Simulation summary

Si(111), with one Cl on each top Si atom, etch step H(g) → H (on the site's own Si), with the surface's Si-Si (the named bond) parted (the first reaction of H• near the Si-Si back bond of (*Si)2SiCl2; once the site has reacted with 1 Cl2), 1.15 nm² cell by HSE06-D3(BJ)//r2SCAN+rVV10 (remark: this method missed its lab check on barriers; an adsorbed atom starts beneath the surface; another bond may react more easily; includes the strain of a crowded layer; semilocal DFT tends to lower or remove radicals' barriers; the path was followed in a higher electronic state) -> E(TS) − E(adsorbed state) 0.19 eV, energy of the TS referenced to the separated reactants 0.17 eV, overall barrier (largest rise from any state to a later one) 0.19 eV
gaseous Sn(OMe)3, name: trimethoxotin by ωB97M-V//ωB97X-D3(BJ) -> O 2p weight in the excess-electron MO of the relaxed anion 31 %, Sn 5p weight in the excess-electron MO of the relaxed anion 29 %, Sn 5s weight in the excess-electron MO of the relaxed anion 29 %, H 1s weight in the excess-electron MO of the relaxed anion 5 %, C 2p weight in the excess-electron MO of the relaxed anion 4 %, rms radius of the added electron's orbital at the anion equilibrium geometry 2.1 Å
slab of orthorhombic Hf₀.₅Zr₀.₅O₂ between the (001) faces of two tungsten electrodes, O atom (bonded to 2 Zr at 2.10 to 2.13 Å and 2 Hf at 2.15 to 2.35 Å; 4.4 Å into the orthorhombic Hf0.5Zr0.5O2 from the electrode's outer plane that the polarization points away from) in a stack by PBEsol ΔSCF on r2SCAN geometries (remark: atoms' shifts narrowly missed their lab check; one small model of the interface; the shift's zero is unsure by a few tenths of an eV) -> O 1s binding energy minus its mean in orthorhombic Hf₀.₅Zr₀.₅O₂ at a distance of 3 to 5.5 Å from the metal 0.48 eV, initial-state part of the O 1s shift (relative to the mean line 3 to 5.5 Å from the metal in the orthorhombic Hf0.5Zr0.5O2) 0.36 eV, final-state (screening) part of the O 1s shift (relative to the mean line 3 to 5.5 Å from the metal in the orthorhombic Hf0.5Zr0.5O2) 0.12 eV
amorphous InGaZnO4 of low density (5.24 g/cm³), Ga atom (with a share of the trapped electrons; neighbours O at 1.88, 1.90 and 1.96 Å; nearest metal Zn at 2.51 Å; 1.62 Å from the defect) at an O vacancy (charge 0; the missing O was bonded to 2 In, 1 Ga and 1 Zn; nearest metals Ga at 1.6 Å, Zn at 1.7 Å, In at 2.5 Å, In at 3.2 Å and Ga at 3.8 Å) by HSE06 on r2SCAN geometries (remark: such values missed their lab check; a learned potential made the glass) -> ⁷¹Ga quadrupolar coupling constant C_Q -21.9 MHz, EFG asymmetry parameter η 0.58
an isolated pair of neutral Y and W atoms, lowest electronic state found, head-on collision, by centre-of-mass energy by scalar-relativistic MP2 (remark: not checked against measurements; lacks spin-orbit coupling, which matters here) -> minimum interatomic separation R_min in a collision at 100 eV 1.164 Å
amorphous multicomponent oxide with In, Ga and Zn cations in a mole ratio of 10:1:1, O atom (bonded to 3 In and 1 Ga at 2.01 to 2.20 Å), defect-free, quenched sample 3 by HSE06 on r2SCAN geometries (remark: such values missed their lab check; a learned potential made the glass) -> nuclear quadrupole coupling constant C_Q of ¹⁷O -2.11 MHz
bare (0001) face of ruthenium, hexanethiol adsorbed, 1.01 nm² cell by r2SCAN+rVV10 -> dipole moment change per cell upon adsorption (positive end outward = positive) 0.80 e Å, ΔΦ_ads -1.45 eV, zero-point vibrational energy correction to E_ads -0.03 eV, adsorption entropy from harmonic vibrational frequencies at 250 °C and 1 bar -203 J/(mol K)
hydrogenated amorphous SiCN with 39 atomic percent hydrogen (simulated as Si₃₆N₂₂C₂₈H₅₄), reaction Si-C + HCl → Si-Cl + H-C of one molecule with one Si-C bond, mean over 2 typical bonds by rev-vdW-DF2 on r2SCAN+rVV10 geometries (remark: barely checked against measurements; the glass is a bond-switching model; probably about 0.2 eV too low, to judge by coupled cluster on molecules; many such bonds gave no path; the molecule may have easier ways to react) -> energy of the transition state with respect to the separated reactants (free molecule and glass) 1.88 eV, transition-state energy above the molecule's lowest state beside the bond 2.14 eV
subsurface interstitial C under the Pd(111) surface, 1.7 C atoms/nm², most stable site 2.15 to 4.3 Å deep by BEEF-vdW on rescaled rev-vdW-DF2 geometries (remark: the same calculation in rev-vdW-DF2 missed its lab check on pure metals) -> E_abs (C reference: CH₄(g) − 2 H₂(g), exothermic if < 0) 1.56 eV, relative energy vs. surface C -0.44 eV
N on O's site in amorphous In-Zn oxide (In:Zn = 1:5), at an O site originally bonded to Zn at 1.98 Å, Zn at 2.01 Å, In at 2.16 Å, In at 2.23 Å, Fermi level at the conduction band minimum, against ½N2 and ½O2 by DD-PBE0 (remark: a learned potential made the glass; not checked against measurements, and a related check on crystals missed; a single hole may be bound too weakly; one site in one model) -> formation energy of the defect in the 0 charge state 4.76 eV
aqueous cleavage of the Si-Si bond of SiH-Si at a corner of a ten-atom cage cut from silicon and capped with H, as on a (111) face (a cluster model of silicon) by F⁻, 3 further explicit waters, etchant at 1 mol/L, associative path by B3LYP-D4/C-PCM (remark: this method missed its lab check) -> free energy difference at 25 °C between the two points that fix the ωB97M-V barrier (upper minus lower) 130.2 kJ mol⁻¹
polar orthorhombic (Pca21) ZrO₂ with Ce on 6.25% of the cation sites, (001) film at 0% biaxial strain, one quasi-random Zr30Ce2O64 cell, single domain, axis 1 the long one and 3 along the polarization as counted from fluorite by PBEsol (remark: not checked against measurements) -> piezoelectric coefficient e33 -1.65 C m⁻², piezoelectric coefficient e31 -1.49 C m⁻², piezoelectric coefficient e32 -1.80 C m⁻², piezoelectric coefficient e15 -0.21 C m⁻², piezoelectric coefficient e24 0.78 C m⁻²
Al₃Zr₄ in P6/mmm, No. 191, r2SCAN structure by PBEsol + Boltzmann transport with a constant mean free path (remark: the same calculation in r2SCAN missed its lab check; may not be converged) -> initial slope dρ_H/dB of the ordinary Hall resistivity for B ∥ a at 295 K (negative if electron-like) 1.81 ×10⁻¹⁰ m³/C, low-field ordinary Hall coefficient R_H at 295 K for B ∥ c 7.06 ×10⁻¹⁰ m³/C, ordinary R_H at 295 K (low-field limit, directional average, negative if electron-like) 3.56 ×10⁻¹⁰ m³/C
Ag in Fm3̄m, No. 225, one hydrogen atom captured by a single vacancy by r²SCAN (remark: not checked against measurements) -> log10 of the vacancy concentration per host atom required to trap 50% of the H at 100 °C -3.4, log10 of the vacancy concentration per host atom required to trap 50% of the H at 400 °C -2.2, log10 of the vacancy concentration per host atom required to trap 50% of the H at 800 °C -1.5
bilayer of H-MoSTe (S-Mo-Te from the bottom) on WSe2 with its upper layer shifted 1/6 of the cell's long diagonal from AbA AcA stacking, sites lettered from the bottom, anions in capitals, strained to a common lattice, AbA BaB is at 1/3 by r2SCAN+rVV10 (remark: not checked against measurements) -> total energy minus that of the AbA BaB stacking sequence 46.75 meV per unit cell, vertical separation between the closest atomic planes of neighboring layers 3.489 Å, potential step (top vacuum minus bottom vacuum) 1433.6 mV
shandite-type Pb₂Rh₃Se₂, r2SCAN structure by PBEsol -> a-axis ρ₀λ figure of merit in the constant-mean-free-path approximation 22.0 ×10⁻¹⁶ Ω m², resistivity–mean free path product for transport along c, constant-λ approximation 30.8 ×10⁻¹⁶ Ω m², ρ_0λ from the directionally averaged conductivity in the constant-mean-free-path approximation 24.3 ×10⁻¹⁶ Ω m²